Calculated properties

Within PBEsol on r2SCAN+rVV10 geometries, the 8-formula-unit CaTiO<sub>3</sub> perovskite supercell with 4 Pb substituted for Ca (one quasirandom cell at its zero-stress lattice parameters, P42mc space group, pseudocubic axes ordered a ≤ b ≤ c) (remark: not checked against measurements; functionals give different forms of the perovskite cell; one mode may be slightly unstable) is found to have an average Born effective charge of Ca along the a axis of 2.66 e, an average Born dynamical charge of Ca along b of 2.66 e, a mean cc component of the Born effective charge tensor of Ca of 2.60 e, an average Born effective charge of Pb along the a axis of 3.38 e, an average Born dynamical charge of Pb along b of 3.38 e and a mean cc component of the Born effective charge tensor of Pb of 3.67 e.